1. tetragonal Au₂ReTi₃ (P4/mmm, #123): HISS calculated band gap 0.00 eV